DFT results

| Formula | Symmetry | System | Theory | Remark | Calculated band gap [eV] | measured |
|---|---|---|---|---|---|---|
| MnNi2Zn | I4/mmm | (100) surface, 3.7 Å film | HSE12s | - | 0.00 | - |
| TiBi2 | - | (101)-oriented slab, about 9 Å thick | HSE | - | 0.00 | - |
| avogadrite (KBF4) | Pnma | (100) surface, 13.0 Å film | HISS | - | 10.20 | - |
| URh2Ge2 | P4/nmm, #129 | (100) face, 4.1 Å film | HSE | not the ground state | 0.00 | bulk URh2Ge2 (phase not stated): band gap = 0 eV (a metal, no gap) |